First-principles data

compound & space group & case & method & result \\
\hline
Ge3Si3N8 & P3 & - & PET-OMAD-S (machine-learned potential) & elastic modulus C44 99.93 GPa; Voigt-Reuss-Hill Poisson ratio ν_VRH 0.270; estimated Vickers hardness (empirical correlation) 16.13 GPa; v_L (polycrystal) 8.889 km s⁻¹; transverse acoustic velocity v_T in polycrystalline form 4.988 km s⁻¹; Debye characteristic temperature from elastic data 733.4 K \\
hexagonal N8 Sn3 Zr3 & P-6 & at 10 GPa & DFT-PBEsol & computed E_g 0.91 eV \\
trigonal Cl1 P1 Zn2 & P3m1 & +2% biaxial strain in the (0001) plane & SevenNet-l3i5+D3(BJ) (machine-learned potential) & cell volume per atom 23.0 A^3/atom \\
rhombohedral Bi3 S3 Sb1 Te3 & R3m & +2% uniaxial strain along [1-100] & SevenNet-0+D3(BJ) (machine-learned potential) & E_strained − E_unstrained 0.364 meV atom⁻¹; uniaxial stress (tension positive) 0.381 GPa \\